Computed values

At the r²SCAN level, Ti3Co2Ga3 intermetallic (P-4m2) shows a magnetization M of 0.13 μ_B/atom.

At the r2SCAN+U level, thortveitite (O7Sc2Si2) shows an elongation ratio of the Wulff shape of 1.117, an equilibrium morphology flatness of 1.34, a percentage of total facet area from the dominant form in the equilibrium morphology of 46 %, an area-weighted mean surface energy from the Wulff construction of 1.20 J m-2, an E_form (5 nm NP) of -3.419 eV/atom and a particle sphericity from the Wulff construction of 0.89.

According to r2SCAN+rVV10, Rb2Zn3F8 (R-3m) has a heat of formation of -2.72 eV/atom.

According to r2SCAN+rVV10, β-HfMo2O8 has an electron density-of-states effective mass of 2.15 m_0, a hole DOS mass of 5.32 m_0, a minimum CB to CB+1 separation ΔE_min around the CBM of 0.11 eV, a m*_e along the lightest axis of 1.33 m_0, a m*_e along the heaviest axis of 3.26 m_0 and a splitting between the spin-up and spin-down conduction band minima of 0.00 eV.

At the r²SCAN level, the (10-14) GeSc2Se surface (R-3m) shows a surface energy per unit area of 0.73 J m-2.

According to r2SCAN+rVV10, Ag2CdGeSe2Te2 (C2) has a heat of formation of -0.25 eV/atom.

At the r²SCAN level, the (100) surface of epsilon1-Cu3Ge (Pmmn) (slab: large) shows a r²SCAN adsorption energy of F of -0.262 eV.

At the r²SCAN level, Ni7Zn intermetallic (Fm-3m) shows a calculated density of 9.20 g cm⁻³, an energy relative to competing phases of 12 meV per atom, a cohesive energy per atom of 4.31 eV/atom and a DOS at the Fermi level of 0.97 per eV per atom.

At the r²SCAN level, the uranium boride UB12 (Fm-3m) shows an elongation ratio of the Wulff shape of 1, an equilibrium morphology flatness of 1, an area-weighted mean surface energy from the Wulff construction of 3.10 J m-2, an E_form (5 nm NP) of -0.092 eV/atom and a particle sphericity from the Wulff construction of 0.98.

At the r²SCAN level, a (101)-oriented surface of yttrium zirconium nitride YZr3N4 (C2/m) (remark: on (101), O next to Zr, H to N) shows a dissociative chemisorption energy of H2O with fragments on neighbouring sites at the r²SCAN level of -1.09 eV.

At the r2SCAN+D4 level, the (0001) As3Se2Te surface (P-3m1) shows a work function Φ of 4.01 eV.

According to r²SCAN, the gadolinium nickel telluride Gd4NiTe2 (Pnma) has a volume per atom of 27.4 Å³ per atom.